PBEsol predicts that NiCd6 (space group #148) has a volume of 18.5 Å³ per atom.
HSE06 gives Ni4PdCo (space group #12) (-1.5% uniaxial strain along [100]) a calculated band gap of 0.00 eV.
WC gives CuAu-ordered GaCuS2 (space group #115) a hole mass (harmonic mean over directions) of 0.322 m_e, a shear modulus (Hill average) of 35.32 GPa, a Young's modulus (Hill average) of 93.50 GPa, an elastic constant C11 of 143.8 GPa and an elastic constant C12 of 47.38 GPa. Measurements on GaCuS2 (phase not stated) find a hole mass of 0.69 m_e (average).
PBEsol gives PbMn3 (space group #99) a formation energy of 0.45 eV per atom.
vdW-DF2 gives ZrTi2Se4Te2 (space group #164) a density of states within about 0.2 eV of the Fermi level of 0.368 states/eV per atom.
MS0 predicts that Pd3RuGe2Si2 (space group #99) (+0.75% biaxial strain in the (001) plane) has a calculated band gap of 0.00 eV.
PBEsol predicts that CuPbF6 (space group P3) has a magnetic moment of 0.03 μB per atom.
LAK gives CdFe6Si (space group #166) (spins ferromagnetic) (remark: doubtful: it includes the strain energy of another functional's geometry) a formation energy of 0.28 eV per atom.